compound, space group, case, theory, theoretical band-gap energy [eV]
ordered Hg0.25Zn0.75S, "Cm, No. 8", at 1.5 GPa, PBEsol, 1.19
BaMg2Au2, I4/mmm, -, r2SCAN+SOC, 0.00